* (CH3)2NNH2 adsorbed on Rh(111) precovered with 3.0 CH2CHCH2 per nm², 1.01 nm² cell: rev-vdW-DF2 shortest N–Rh bond length between adsorbate and surface 2.12 Å, length of the longest C-N bond within the adsorbed species 1.48 Å, N–N bond length in the adsorbate 1.48 Å
* gas-phase reaction WH(O)2Cl + H2 → WH2(O)2 + HCl: ωB97M-V//ωB97X-D3(BJ) (remark: this method missed its lab check on activation energies; the saddle lies below the separated products) activation enthalpy at 298 K relative to the separated reactants on the singlet surface 133.2 kJ mol⁻¹
* amorphous gallium zinc oxide with an atomic Ga:Zn ratio of 2:1, Ga atom (neighbours O at 1.83, 1.84 and 1.87 Å; H at 1.59 Å; nearest metal Ga at 2.90 Å; 1.59 Å from the defect) at an O vacancy holding one H (charge +1; as H on metal; the missing O was bonded to 2 Ga and 1 Zn; nearest metals Ga at 1.7 Å, Zn at 2.0 Å, Ga at 2.5 Å, Zn at 2.9 Å and Ga at 3.1 Å): r2SCAN meta-GGA (remark: such values missed their lab check; a learned potential made the glass; includes a lasting rearrangement of the glass) ⁷¹Ga NMR quadrupolar coupling parameter C_Q 12.7 MHz, quadrupole asymmetry parameter η 0.16
* bond scission in CO$_{2}$* yielding CO* + O* on Si-terminated HfSi(210) (axes chosen so that b < c < a): r²SCAN+rVV10//rev-vdW-DF2 (remark: not checked against measurements) reaction energy relative to isolated adsorbed species, without coadsorbate interactions -1.08 eV
* otherwise H-terminated Ge(001)-(2×1), reaction GeCl4(g) → GeCl3* + Cl* (dissociative adsorption) at the two atoms of one dimer (bare Ge and bare Ge), cell cross-section 2.56 nm² parallel to the surface: r²SCAN+rVV10 (remark: not checked against measurements) reactant adsorption energy (negative if bound) -0.45 eV, energy change on going from the separated reactants to the product -2.53 eV
* SiO$_{2}$ on the Si$_{3}$N$_{4}$ substrate, N atom (bonded to 3 Si at 1.72 to 1.91 Å; 1.9 Å from the defect's centre; 5.0 Å into the amorphous Si3N4 from the other interface) at a Si dangling bond (backed by three N) (charge -1; 6.9 Å into the amorphous Si3N4 from the interface) in a stack: PBEsol ΔSCF on HSE06 geometries (remark: atoms' shifts narrowly missed their lab check; one small model of the interface) N 1s core-electron binding energy shift (ΔCEBE), zeroed at the interior average of the amorphous Si$_{3}$N$_{4}$ film without the defect -1.10 eV, initial-state N 1s CLS vs. the mean line of the defect-free a-Si$_{3}$N$_{4}$ interior -0.78 eV, final-state relaxation component of the nitrogen 1s photoemission shift from the average line inside the amorphous Si$_{3}$N$_{4}$ before the defect is introduced -0.32 eV
* w-Zn$_{0.67}$Mg$_{0.33}$O with 2.08% Se on the anion sublattice, zero external stress, single Zn$_{32}$Mg$_{16}$O$_{47}$Se SQS cell, lowest-lying free (unconstrained) switching path found, 48-f.u. cell: r²SCAN+rVV10 volume per cation site (TS) 24.16 Å^3, axial ratio c/a at the transition state 1.574, calculated energy gap (at the transition state) 1.82 eV
* Ni$_{2}$Si (Pnma), zirconium diffusing by the vacancy mechanism, substitutional on the Ni site, paired with a Ni vacancy, b < a < c setting: r2SCAN meta-GGA (remark: not checked against measurements; an upper bound; activation energies built on it missed their lab check) activation energy for migration in the [100] direction 1.83 eV, upper-bound migration barrier for diffusion in the (001) plane 2.01 eV, upper limit on the migration energy for diffusion in all three dimensions 2.08 eV, maximum saddle-point energy of the dopant-moving jumps, with the lowest dopant–vacancy pair as zero 1.72 eV